DFT results

DFT-r2SCAN predicts that TaNb2N3 (space group P-6m2) has a heat of formation of -1.33 eV atom⁻¹.

DFT-r2SCAN predicts that trigonal WY2O6 (space group P321) has a heat of formation of -3.29 eV atom⁻¹. Experimentally, WY2O6 (P2/c) has a formation enthalpy of -2929 kJ/mol.

DFT-r2SCAN gives rhombohedral Pt4La3 (space group R-3) (no spin) a heat of formation of -1.24 eV atom⁻¹.

DFT-r2SCAN predicts that Rb3Ni2Se4 (space group C2) has a heat of formation of -0.83 eV atom⁻¹.

DFT-r2SCAN predicts that trigonal Hf2ScCuN4 (space group P-3m1) has a heat of formation of -1.62 eV atom⁻¹.

r²SCAN+rVV10 predicts that rhombohedral BiLiTeSe (space group R3m) has a heat of formation of -0.71 eV atom⁻¹.

rev-vdW-DF2 gives monoclinic Ga3O4F (space group C2/m) a heat of formation of -2.06 eV atom⁻¹.

DFT-HSE06 predicts that tetragonal RhLiGeO4 (space group P4_122) has a heat of formation of -1.64 eV atom⁻¹.

DFT-r2SCAN gives tetragonal Pd4CsSe2Cl4 (space group I-4m2) a heat of formation of -0.75 eV atom⁻¹.

r²SCAN+rVV10 predicts that CsAlTe2 (space group I-42d) has a heat of formation of -0.95 eV atom⁻¹.

rev-vdW-DF2 gives tetragonal PbS2 (space group I4/mcm) a heat of formation of -0.38 eV atom⁻¹.

DFT-r2SCAN gives orthorhombic PbCuPd5Mn3 (space group Pmm2) a heat of formation of -0.37 eV atom⁻¹.